{"formula": "zinc-blende GaAs", "sg": "F-43m", "case": "vacancy of As next to a vacancy of Ga, charge -1, spin 1/2, about Cs symmetry, nucleus: As with 4 Ga at 2.45 to 2.46 Å, 6.22 Å from the atom with the most spin", "xc": "PBEsol on HSE06 geometries", "remark": "this charge is never the stable one", "arsenic-75 quadrupolar coupling constant C_Q [MHz]": -4.43, "net spin within the atom's Voronoi cell [electrons]": 0.016}